Computed values

crystal; space group; observed; method; result
spinel manganese ferrite; Fd-3m, no. 227; ordered moment = 4.6 μB (spinel, powder, for Mn, 4.2 K, mean over tetrahedral A site, about 81% Mn, rest Fe, neutron diffraction), saturation magnetisation = 0.503 T (spinel, 298 K); r²SCAN; "largest atom-resolved magnetic moment 3.86 μ_B; saturation magnetisation μ_0M_s 0.77 T; magnitude of the spin polarisation of the Fermi-level density of states 100 %; E(lowest non-FM order) − E(FM) -288 meV per magnetic atom"
Bi2TeS; P3m1; Bi2TeS (ingodite, P-3m1): density = 7.88 g/cm³ (calculated from X-ray cell); r²SCAN; "ρ_calc 7.39 g/cm^3; energy relative to competing phases 19 meV/atom; cohesive energy 2.72 eV atom⁻¹; density of states at the Fermi level 0.04 per eV per atom"